DFT results

Compound, Space group, Case, Theory, Remark, Result
InCrO3, Pna21, spins alternating (010) planes, PBE, -, volume per atom 10.8 A^3/atom
CN4Zr5, R-3m, -, PET-MAD-S 1.6 (machine-learned potential), -, C44 168.7 GPa; Hill-averaged Poisson ratio 0.228; aggregate compressional wave velocity V_P 7.565 km/s; S-wave velocity of the polycrystalline material 4.493 km/s; Θ_D (elastic) 640.8 K
AuMg5, R32, -, MS2, -, calculated band-gap energy 0.00 eV
Co3Ga3MnPb, R3, +2% (0001) biaxial strain, PBE, -, calculated band-gap energy 0.00 eV
AlCdInO4, R3m, -, PBE, -, hole effective mass (harmonic mean over directions) 2.912 m₀
PtSi4Ti3, Pm, -1.6% (001) biaxial strain, PBEsol, -, lattice parameter a 4.849 angstrom; b 3.658 angstrom; lattice constant c 6.500 angstrom; ρ 6.497 g/cm³; mean nearest-neighbor separation 2.441 angstrom; shortest bond length from Si to its first coordination sphere 2.403 angstrom
NaSrTa2O6, Cmmm, +2% biaxial strain in the (001) plane, PET-OMAD-S (machine-learned potential), doubtful, strain-induced change in total energy 10.45 meV per atom; mean in-plane normal stress in the tension-positive convention 7.248 GPa
TaNb3N4, P-6m2, -, PET-OMAD-S (machine-learned potential), without LO-TO splitting, highest phonon wavenumber at q = 0 (without LO–TO splitting) 597 cm^-1
AgCrS2, C2/m, +1.2% (001) biaxial strain, PBEsol, -, magnetic moment 0.00 Bohr magnetons per atom
Na2TaNbO6, R-3, -3% uniaxial strain along [0001], HSE06@PBE, -, "calculated direct gap E_g,dir 4.095 eV"
ordered In0.25Ga0.75P, P3m1, -, PBE, -, m_e* 0.16 m₀
ordered CdS0.5Se0.375Te0.125, P3m1, -, MACE-MPA-0 (machine-learned potential), without LO-TO splitting, highest phonon wavenumber at q = 0 (without LO–TO splitting) 264 cm^-1